{"compound": "amorphous In-Ga-Zn oxide (In:Ga:Zn = 4:2:3)", "system": "O atom (bonded to 1 In, 1 Ga and 1 Zn; 3.48 Å from the defect) at an O vacancy holding one H (charge +1; as H on metal; the missing O was bonded to 2 In and 2 Zn; nearest metals In at 2.0 Å, Zn at 2.2 Å, In at 2.3 Å, Zn at 2.6 Å and In at 3.4 Å)", "method": "HSE06 on r2SCAN geometries", "remark": "such values missed their lab check; a learned potential made the glass", "C_Q (e²qQ/h) of ¹⁷O [MHz]": 5.22}
{"compound": "a-InGaZnO4 model prepared by cooling at 270 K/ps", "system": "O atom (bonded to 1 Ga and 1 Zn; to 1 In, 1 Ga and 1 Zn without the defect; 1.47 Å from the defect) at interstitial H (charge -1; as a hydroxyl; nearest metals Ga at 2.2 Å, In at 2.6 Å, In at 2.6 Å, Zn at 2.9 Å and In at 3.4 Å)", "method": "HSE06 on r2SCAN geometries", "remark": "such values missed their lab check; a learned potential made the glass; it may ionize in a larger cell; metals trap two of the electrons, and in HSE06 such forms are almost never as stable as charge +1", "C_Q (e²qQ/h) of ¹⁷O [MHz]": 4.15}
{"compound": "Ga-Zn-O in the amorphous phase (Ga:Zn at. ratio 1:5)", "system": "O atom (bonded to 1 Ga and 3 Zn at 1.91 to 2.05 Å), defect-free quenched configuration #1", "method": "r2SCAN with semicore states", "remark": "such values missed their lab check; a learned potential made the glass", "C_Q (e²qQ/h) of ¹⁷O [MHz]": 3.06}
{"compound": "In-Ga-Zn oxide (amorphous, 2:1:2 metal atomic ratio)", "system": "O atom (bonded to 1 In, 1 Ga and 1 Zn; 3.11 Å from the defect) at an O vacancy holding two H (charge 0; as two H on metals; the missing O was bonded to 2 In, 1 Ga and 1 Zn; nearest metals Zn at 1.9 Å, In at 2.2 Å, Ga at 2.3 Å, In at 2.6 Å and Zn at 3.1 Å)", "method": "r²SCAN", "remark": "such values missed their lab check; a learned potential made the glass; includes a lasting rearrangement of the glass", "C_Q (e²qQ/h) of ¹⁷O [MHz]": 4.47, "electric field gradient asymmetry parameter": 0.79}
{"compound": "Ga2O3 (amorphous)", "system": "O atom (bonded to 3 Ga; 3.95 Å from the defect) at interstitial H (charge -1; as H on metal; nearest metals Ga at 1.5 Å, Ga at 1.9 Å, Ga at 2.9 Å, Ga at 3.2 Å and Ga at 3.3 Å)", "method": "HSE06 on r2SCAN geometries", "remark": "such values missed their lab check; a learned potential made the glass; usually not the lowest form at this charge", "C_Q (e²qQ/h) of ¹⁷O [MHz]": 6.04}
{"compound": "In-Ga-Zn oxide (amorphous, 5:1:6 metal atomic ratio)", "system": "O atom (bonded to 1 Ga and 3 Zn; 3.57 Å from the defect) at an O vacancy holding one H (charge -1; as H on metal; the missing O was bonded to 1 In and 3 Zn; nearest metals Zn at 1.6 Å, Zn at 1.8 Å, In at 2.0 Å, Zn at 2.2 Å and Zn at 3.1 Å)", "method": "LAK on r2SCAN geometries", "remark": "such values missed their lab check; a learned potential made the glass; it may ionize in a larger cell; metals trap two of the electrons, and in HSE06 such forms are almost never as stable as charge +1", "C_Q (e²qQ/h) of ¹⁷O [MHz]": -3.79}
{"compound": "In-Ga-O in the amorphous phase (In:Ga at. ratio 3:1)", "system": "O atom (bonded to 1 In and 2 Ga; 3.15 Å from the defect) at an O vacancy (charge 0; the missing O was bonded to 4 In; nearest metals In at 1.8 Å, In at 2.2 Å, In at 2.3 Å, In at 2.4 Å and Ga at 3.6 Å)", "method": "r²SCAN", "remark": "such values missed their lab check; a learned potential made the glass", "C_Q (e²qQ/h) of ¹⁷O [MHz]": 5.84, "electric field gradient asymmetry parameter": 0.32}
{"compound": "In-Ga-Zn oxide (amorphous, 1:2:1 metal atomic ratio)", "system": "O atom (bonded to 2 Ga and 1 Zn; 2.61 Å from the defect) at interstitial H (charge +1; as a hydroxyl; nearest metals Zn at 2.4 Å, Zn at 2.5 Å, Zn at 2.7 Å, Ga at 3.1 Å and Ga at 3.1 Å)", "method": "HSE06 on r2SCAN geometries", "remark": "such values missed their lab check; a learned potential made the glass", "C_Q (e²qQ/h) of ¹⁷O [MHz]": 6.07}
{"compound": "In-Zn-O in the amorphous phase (In:Zn at. ratio 5:1)", "system": "O atom (bonded to 3 In and 1 Zn at 2.06 to 2.16 Å), defect-free quenched configuration #1", "method": "HSE06 on r2SCAN geometries", "remark": "such values missed their lab check; a learned potential made the glass", "C_Q (e²qQ/h) of ¹⁷O [MHz]": -2.13}
{"compound": "amorphous Ga-Zn oxide (Ga:Zn = 5:1)", "system": "O atom (bonded to 3 Ga at 1.85 to 1.96 Å), defect-free, quenched sample 2", "method": "LAK on r2SCAN geometries", "remark": "such values missed their lab check; a learned potential made the glass", "C_Q (e²qQ/h) of ¹⁷O [MHz]": 5.33}
{"compound": "In-Ga-Zn oxide (amorphous, 2:1:1 metal atomic ratio)", "system": "O atom (bonded to 2 In and 1 Ga; to 2 In and 2 Ga without the defect; 3.87 Å from the defect) at interstitial H (charge +1; as a hydroxyl; nearest metals Zn at 2.4 Å, Ga at 2.5 Å, In at 2.6 Å, In at 2.7 Å and In at 2.7 Å)", "method": "LAK on r2SCAN geometries", "remark": "such values missed their lab check; a learned potential made the glass; the sign means little, as η is near 1", "C_Q (e²qQ/h) of ¹⁷O [MHz]": -3.88}
{"compound": "In-Ga-Zn oxide (amorphous, 1:1:2 metal atomic ratio)", "system": "O atom (bonded to 1 In and 3 Zn; to 1 In, 1 Ga and 2 Zn without the defect; 2.70 Å from the defect) at an O vacancy holding one H (charge +1; as H on metal; the missing O was bonded to 1 In, 1 Ga and 2 Zn; nearest metals Zn at 1.9 Å, Ga at 1.9 Å, In at 2.2 Å, Zn at 2.4 Å and In at 3.4 Å)", "method": "HSE06 on r2SCAN geometries", "remark": "such values missed their lab check; a learned potential made the glass", "C_Q (e²qQ/h) of ¹⁷O [MHz]": 2.14}